DFT results

r2SCAN meta-GGA gives hexagonal BeCrS7Sm3 in P63 a magnitude of the Cr quadrupole coupling constant of 3.69 MHz and a max. NQR freq. (Cr) of 1.84 MHz.